Q: What does PBE give for a 2D sheet of Pt2TiS2Se4?
A: The hole mass (harmonic mean over directions) is 0.341 m_e.

Task: estimate the HSE06@PBE result for the (010) surface plane of orthorhombic CaCl2 in #58 (16.2 Å thick film).
Answer: calculated smallest direct gap 6.911 eV
Experimentally, bulk CaCl2 (Pnnm) has a band gap of 10.5 eV (single crystal, XPS and quantum yield).